Compound	Space group	Case	Method	Remark	m_e* [m0]
silver dicyanamide	Pnma, #62	-	PBEsol	doubtful	0.68
C2N2O6S2	C2/c, #15	at 6 GPa	HISS	-	2.65